Calculated properties

Crystal; Space group; Method; ΔHf [eV atom⁻¹]
AlMn2W; Fm-3m; GGA-PBEsol; -0.24